{"formula": "amorphous GeSe2", "case": "one CO molecule, at one cell's lowest site, centred 3.29 Å from the nearest atom of the undisturbed glass, closest contact C to Se 3.41 Å", "xc": "PBE0-D3(BJ) on r2SCAN+rVV10 geometries", "remark": "not checked against measurements; a learned potential made the glass", "solution energy (relative to the free gas, negative if bound) [eV]": -0.30}
{"formula": "4H-SiC", "case": "aluminum at the carbon position, on the quasi-cubic site of C, net spin 2 μB at charge +3 and 1 μB at charge +2", "xc": "HISS", "remark": "the spin is unsure; the same atoms are lower as another defect", "generalized coordinate change ΔQ, charge states +3/+2 [amu^½ Å]": 1.23, "largest shift in atomic position between the relaxed +3 and +2 charge states [Å]": 0.17}
{"formula": "α-cristobalite SiO2(101) surface with 4.9 single silanol groups per nm²", "case": "C atom (bonded to 3 H and In; one of 2 alike) of intact adsorbed InMe2Cl, coverage 0.61 per nm²", "xc": "r2SCAN ΔSCF on r2SCAN+rVV10 geometries", "remark": "not checked against measurements", "core-level C 1s binding-energy shift (relative to C bonded to 3 H and In in gaseous InMe2Cl) [eV]": -0.72, "initial-state part of the C 1s shift (relative to C bonded to 3 H and In in gaseous InMe2Cl) [eV]": -0.17, "final-state (screening) part of the C 1s shift (relative to C bonded to 3 H and In in gaseous InMe2Cl) [eV]": -0.55}
{"formula": "the reaction SiH2I2* → SiH2I* + I* on Si-terminated Mo3Si(110) precovered with 7.4 Br per nm²", "case": "1.35 nm² cell", "xc": "RPBE//rev-vdW-DF2", "remark": "not checked against measurements; the layer rearranges into a higher form than its reference, and a lower one may exist", "reaction energy relative to isolated adsorbed species, without coadsorbate interactions [eV]": 2.24}
{"formula": "O_i in the interfacial region of SiO2 on Si(110)", "case": "3.2 Å into the amorphous SiO2 from interface 1, bonded to 2 Si at charge 0, bonded to 1 H + 1 Si at charge -2", "xc": "HSE", "remark": "one site in one model; one charge is only metastable; its rebonding leaves an atom further out short of a bond; the defect moves or rebonds away from this site; not converged with the cell's size; this method missed its lab check; includes rebonding", "offset ΔQ of the potential energy minima in the configuration coordinate diagram, 0/-2 [amu^½ Å]": 10.9}
{"formula": "gaseous tfac", "case": "name: the neutral radical of the trifluoroacetylacetonato ligand", "xc": "binary-encounter-Bethe (BEB) theory on G0W0 levels//ωB97X-D3(BJ)", "remark": "not checked against measurements", "electron energy at the ionization cross section maximum [eV]": 98}
{"formula": "ligand-exchange pathway from NbBr5 + SiH(CH3)3 to NbHBr4 + SiBr(CH3)3 in the gas phase", "xc": "PW6B95-D3(BJ)//ωB97X-D3(BJ)", "remark": "not checked against measurements", "ΔH_rxn at 298 K [kJ mol⁻¹]": -7.3}
{"formula": "Ta2AlC", "sg": "P63/mmc", "case": "N trapped at a vacancy of C, N next to 6 Ta, including the vacancy's formation, N taken from N2 gas, removed C referred to the pure element", "xc": "PBEsol on rescaled r2SCAN geometries", "remark": "not checked against measurements", "energy of solution ΔE_sol (ZPE not included) [eV]": -0.64, "ΔE_sol (with r2SCAN ZPE correction) [eV]": -0.62}